Computed values

| formula | space group | system | functional | remark | result | experiment |
|---|---|---|---|---|---|---|
| CdZn3S2Se2 | Pm, monoclinic | - | Stillinger-Weber (force field) | - | volume per atom 22.5 Å³ per atom | - |
| Ge2PtS2Te | P3m1, trigonal | - | DFT-PBEsol | - | D_calc 7.619 g/cm^3; mean nearest-neighbour distance 2.623 Å; lattice parameter a 3.864 Å; unit cell dimension c 8.969 Å; average distance from the Pt site to its 3 nearest neighbors 2.558 Å | - |
| Hg2Zn3Se4Te | R3m, rhombohedral | (0001)-plane biaxial strain: -1% | DFT-r2SCAN | - | volume per atom 26.2 Å³ per atom | - |
| Nb5Zn | P-62m | - | r2SCAN+SOC | - | heat of formation 0.21 eV per atom | - |
| TiAg3 | P63/mmc, hexagonal | (0001) biaxial strain, ε∥ = +2%, ε⊥ = 0 | EAM (force field) | without LO-TO splitting | top zone-centre optical mode 200 cm-1 | - |
| HfNbMo3 | R3m, rhombohedral | at the lattice parameters of TaNbMo3 | vdW-DF-cx | - | density of states N(E) averaged over approximately EF ± 0.2 eV 0.677 states/eV per atom | - |
| LuScTe | P4/nmm | - | DFT (LDA) | - | volume per atom 22.4 Å³ per atom | - |
| KLi2P | Pmmn | - | HSEsol | - | calculated energy gap 1.69 eV | - |
| Ni2SnSb | P-6m2, hexagonal | (0001)-plane biaxial strain: -1.2% | DFT-HSE06 | - | density of states N(E) averaged over approximately EF ± 0.2 eV 0.360 states/eV per atom; average Fermi velocity 8.726 10⁵ m/s | - |
| BaCaPI | R3m, rhombohedral | - | AM05 | doubtful | harmonic average of the effective mass of holes over crystal directions 0.806 m_e | - |
| MgAu2O4 | I41/a | - | r2SCAN+D3(BJ) | - | electron effective mass m* 3.37 m_e | - |
| Sc2HfCu | P4/mmm, tetragonal | - | MACE-MPA-0 (machine-learned potential) | - | lowest ω_opt(Γ) (< 0 if imaginary) 96.37 cm-1 | - |
| Al3B2P4Sb | R3m, rhombohedral | - | MACE-MPA-0 (machine-learned potential) | - | lowest ω_opt(Γ) (< 0 if imaginary) 43.24 cm-1 | - |
| SrMg6Al2 | P4/mmm, tetragonal | - | DFT-HSE06 | - | volume per atom 24.4 Å³ per atom | - |
| RbAsS2 | Cc, monoclinic | - | DFT (LDA) | - | elastic Debye temperature θD 145.4 K | - |
| MnFeAl2 | P4/mmm | +1% biaxial strain in the (100) plane | DFT (LDA) | - | density of states N(E) averaged over approximately EF ± 0.2 eV 0.893 states/eV per atom; average Fermi velocity 2.570 10⁵ m/s; spin polarization near EF -44.48 %; max. atomic spin moment ms 2.026 μB | - |
| CaLaPdAg | Amm2, orthorhombic | - | DFT-PBEsol | without LO-TO splitting | top zone-centre optical mode 182 cm-1 | - |
| Cd2Sn3O8 | C2/m, monoclinic | external pressure of 3 GPa | DFT-r2SCAN | - | first-shell Cd bond distance (max.) 2.385 Å; volume strain εV -2.584 % | - |
| Al5P2As2N | R3m, rhombohedral | - | PET-OMat-S (machine-learned potential) | - | C44 34.55 GPa; ν_VRH 0.330; calculated Vickers hardness (empirical relation) 4.750 GPa; vL (polycrystal) 6.380 km/s; aggregate shear-wave velocity VS 3.216 km/s; elastic Debye temperature θD 397.6 K | - |
| LaRhF6 | R-3 | - | SevenNet-l3i5 (machine-learned potential) | - | heat of formation -2.87 eV per atom | - |
| SrYCuS3 | Cmcm | - | PET-OMat-S (machine-learned potential) | - | heat of formation -1.71 eV per atom | - |
| Mg6Rh2Pd | P-3m1, trigonal | - | MACE-MPA-0 (machine-learned potential) | - | volume per atom 17.2 Å³ per atom | - |
| BeZn3S2Se2 | R3m, rhombohedral | - | DD-r2SCANH | - | calculated minimum vertical band gap 3.499 eV | - |
| HgI2 | Cmc21 | at 2 GPa | MACE-MPA-0+D3(BJ) (machine-learned potential) | doubtful; without LO-TO splitting | top zone-centre optical mode 123 cm-1 | HgI2 (red, P42/nmc) at ambient pressure: highest zone-centre phonon 144 cm⁻¹ (single crystal, B1g mode; some weaker modes not observed, Raman) |